{"compound": "Na6HgTe3", "space_group": "P4/nmm, no. 129", "method": "r2SCAN+rVV10", "net magnetization [μB/atom]": 0.00}
{"compound": "ScTi2TaC4", "space_group": "R-3m, no. 166", "method": "r²SCAN", "shear modulus μ [GPa]": 185, "Young modulus [GPa]": 445}
{"compound": "Nb35ReN18(100)", "space_group": "Cm, no. 8", "method": "r²SCAN", "surface formation energy [J/m²]": 3.09}
{"compound": "Co15Ge2Si3", "space_group": "P4/mmm", "method": "r²SCAN", "bulk modulus B_0 [GPa]": 204}